Crystal & Space group & Case & Functional & G0W0(HSE06) quasiparticle gap including SOC [eV] & Exchange splitting of the conduction band minimum from G0W0 on top of HSE06 including spin-orbit coupling [eV] & Separation between the CBM and the lowest empty d state in spin-orbit-corrected one-shot GW starting from HSE06 [eV] \\
\hline
tetragonal spinel CoV2O4 & - & start: HSE06 & spin-polarised G0W0@HSE06 (with r2SCAN+U's spin-orbit coupling added) & 2.93 & 0.11 & 0.00 \\
Ag2MnCO2F6 & C2/m & start: HSE06 & spin-polarised G0W0@HSE06 (with r2SCAN+U's spin-orbit coupling added) & 4.82 & 0.55 & 0.00 \\
FeVO3 & R32 & start: HSE06 & spin-polarised G0W0@HSE06 (with r2SCAN+U's spin-orbit coupling added) & 1.42 & 1.68 & 0.00 \\
Ge2TcO6 & P-31m & start: HSE06 & spin-polarised G0W0@HSE06 (with r2SCAN+U's spin-orbit coupling added) & 3.22 & 0.00 & 0.00 \\